First-principles data

crystal, space group, system, lab value, theory, remark, computed band gap Eg [eV]
trigonal Cs₂O, P-3m1, -, Cs2O (R-3m): band gap = 2.0 eV (approximate), r2SCAN+rVV10, -, 1.4
trigonal NaIrS₂, P-3m1, -, -, DD-r2SCANH with spin-orbit coupling, -, 2.3
monoclinic KLiMg₃O₄, Cm, -, -, HSE06, -, 5.0
orthorhombic InAl₂N₃, Cmc2₁, -, -, HSE06, -, 3.5
monoclinic Hg₃Zn₂(CN)₄Cl₂, Cm, -, -, r²SCAN, -, 3.3
orthorhombic TiP₂Se₂S₄, Fdd2, -, -, HSE06, -, 2.1
orthorhombic Y₂ZrTc, Pnma, -, -, r²SCAN, -, 0.0
monoclinic Pb₂BrF₃, C2/m, -, -, HSE06, -, 4.6
tetragonal CsNaTe, P4/nmm, -, -, HSE06, -, 2.9
orthorhombic NaCaIBr₂, Cmcm, -, -, DD-RSH-CAM with spin-orbit coupling, -, 5.8
rhombohedral BiCuTe₂, R-3m, -, -, HSE06, -, 0.0
monoclinic SrCdGe₂O₆, C2/m, -, -, r²SCAN, -, 3.1
trigonal Li₆AgSi₂, P-3m1, -, -, r²SCAN, -, 0.0
Hg2ZnI2Br4, C222, -, -, HSE06, -, 2.6
orthorhombic ZnF₂, Pbcn, -, ZnF2 (P42/mnm): band gap = 7.0 eV, r²SCAN, -, 4.4
monoclinic KAsH₂, Cm, -, -, DD-r2SCANH with spin-orbit coupling, -, 4.0
La3Pd4, R-3, -, -, r²SCAN, -, 0.0
Na2TlAgF6, R3, -, -, HSE06, -, 3.3
Lu3ScPb2Te2, R3m, -, -, r²SCAN, -, 0.0
KMgN, P4/nmm, -, -, HSE06, -, 2.4
orthorhombic Cs₂PoSeS, Imm2, -, -, r²SCAN, -, 0.7
hexagonal Tm₃CuGeS₇, P6₃, NSP calculation, -, r²SCAN, 4f levels left out, 2.0
tetragonal Cu₃SbSe₄, I-42m, -, band gap = 0.31 eV (298 K), r²SCAN, -, 0.0
tetragonal GeO₂, P4₂/nmc, -, "GeO2 (rutile, P42/mnm): band gap = 4.68 eV", r2SCAN+rVV10, -, 2.9
hexagonal NaBO₂, P6₃/m, -, -, HSE06, -, 5.7
rhombohedral HoBi₂RhO₆, R3, -, -, HSE06, 4f levels left out, 2.8
tetragonal KInCl, P4/nmm, -, -, r2SCAN+rVV10, -, 0.0
orthorhombic Ag₂SrSnS₄, I222, -, -, r²SCAN, -, 0.6
trigonal CaAlTeBr₃, P3m1, -, -, HSE06, -, 3.5
tetragonal LiBaBi₂Br, P4/nmm, -, -, r2SCAN+rVV10, -, 0.0
rhombohedral CsPbF₃, -, -, -, HSE06, -, 4.8
tetragonal Tl₄UO₅, I4/m, -, -, HSE06, -, 2.5